HSEsol gives a nanosheet of Mo2S2SeTe (Cm) (2 layers thick) a calculated band-gap energy of 1.31 eV. DFT-PBEsol gives Zn substituting for Al in TaW6Al (P4/mmm) (1 in 4) a ΔE_sub of 0.99 eV.